## an interstitial H2 molecule in amorphous InGaZnO4 (cooled at 270 K/ps), mean over sites beside voids
HISS results
remark: a learned potential made the glass; not checked against measurements
lowest single-hop barrier (charge 0, H2 moves to another place): 0.69 eV
lowest single-hop barrier (charge 0, from H2 to one H on metal and a hydroxyl): 0.60 eV